Calculated properties

LAK gives WSbO$_{4}$ (I4$_{1}$/a) (remark: doubtful: it includes the strain energy of another functional's geometry) an energy of formation of -1.70 eV/atom. PBE gives LiPbTiH6 (F-43m) (+2% biaxial strain in the (001) plane, other dimensions held) a net moment of 0.06 μB/atom. r2SCAN+rVV10 gives hexagonal molybdenum ditelluride (+2% [11$\bar{2}$0] uniaxial strain, lateral dimensions fixed) a lowest optical phonon at the zone centre (negative if imaginary) of 22.18 cm⁻¹. LDA gives CuGeSb2S5 (P3m1) (-0.5% biaxial strain in the (0001) plane) a density of states within about 0.2 eV of the Fermi level of 0.430 states/eV per atom, an energy relative to the unstrained cell of 0.356 meV/atom and a mean in-plane stress, positive in tension of -0.602 GPa. PBE predicts that In$_{3}$PAs$_{2}$ (P3m1) has a volume of 28.5 Å³/atom. LDA predicts that NiSc$_{3}$C$_{4}$ (Immm) has a density of states within about 0.2 eV of the Fermi level of 0.268 states/eV per atom. GFN1-xTB (tight binding) gives SnSiGe2 (P3m1) (+1.5% uniaxial strain along [1-100]) a volume of 25.6 Å³/atom. rVV10 gives WMoTe4 (Pmma) (+1% uniaxial strain along [001]) a volume of 26.8 Å³/atom. r2SCAN predicts that Zn$_{3}$MgO$_{4}$ (Pmm2) (under uniaxial strain of +1.6% in the [100] direction) has a volume of 11.9 Å³/atom. Measurements on TlF (orthorhombic, Pbcm) find a density of 8.36 g/cm³. PBE predicts that TlF (Fm-3m) has a density of 8.082 g/cm³, a mean distance to the nearest neighbour of 2.842 Å, a lattice constant a of 5.683 Å and a mean distance from the F site to its 6 nearest neighbours of 2.842 Å. PBEsol gives AlCuTi$_{2}$ (Pmmm) a volume of 14.7 Å³/atom. LDA predicts that Fe$_{5}$Y (P6/mmm) has an energy of formation of -0.07 eV/atom. PBE+D3(BJ) gives GaInSe$_{2}$ (R3m) a volume of 26.7 Å³/atom. PW91 gives Mn$_{2}$STe (R3m) a net moment of 2.41 μB/atom. PET-OMAD-S (machine-learned potential) gives NiCuAl3 (P3m1) (+1.2% shear strain between [1-100] and [0001]) an energy relative to the unstrained cell of 0.491 meV/atom and a shear stress of 0.904 GPa. PBE predicts that Zn$_{2}$Ni$_{5}$Fe$_{3}$ (P4/mmm) ((001) biaxial strain, ε = -1.5%) has a calculated band gap of 0.00 eV. PBEsol gives NiCo$_{2}$Si$_{6}$ (I4/mmm) (+2% biaxial strain parallel to (001), zero out-of-plane strain) a mean distance to the nearest neighbour of 2.324 Å, a shortest distance from Ni to its first shell of neighbours of 2.356 Å and a longest distance from Ni to its first shell of neighbours of 2.356 Å. PBE gives Hf$_{2}$Pb$_{3}$C$_{3}$Sn$_{2}$ (R3m) a volume of 22.3 Å³/atom. PBE gives NaCl-type tin arsenide an energy of formation of -0.06 eV/atom. PBEsol gives MoSi2-type Zr$_{2}$Cu a density of states within about 0.2 eV of the Fermi level of 0.595 states/eV per atom and a mean Fermi velocity of 4.150 10⁵ m/s. PBEsol predicts that SnTiCa$_{2}$O$_{6}$ (I4/m) (remark: without LO-TO splitting) has a top optical phonon of 797 cm-1. PBE predicts that NbTa$_{2}$Si$_{6}$ (C222) has a volume of 14.7 Å³/atom. PET-OMat-S (machine-learned potential) predicts that LaScGaN3 (P3m1, trigonal) (remark: without LO-TO splitting) has a top optical phonon of 567 cm-1. LDA gives Ga$_{2}$InP$_{3}$ (Cm) (+2.25% [100] uniaxial strain, lateral dimensions fixed) a hole mass (harmonic mean over directions) of 0.196 m_e, an energy relative to the unstrained cell of 4.930 meV/atom and a uniaxial stress, positive in tension of 3.231 GPa.